Computed values

With r2SCAN+rVV10, we obtain for a free-standing (111) film of 5 cation layers cut from polar orthorhombic (Pca21) Hf0.5Zr0.5O2 (polar axis c, Hf and Zr in alternate planes, with 4 HF taken up on each face per 45 Å² cell) (remark: not checked against measurements) an interlayer relaxation between cation layers 1 and 2 relative to the bulk (numbered from the positive polar surface) of 3.2 %, an interlayer relaxation between cation layers 2 and 3 relative to the bulk (numbered from the positive polar surface) of 0.2 % and an interlayer relaxation between cation layers 4 and 5 relative to the bulk (numbered from the positive polar surface) of 0.1 %.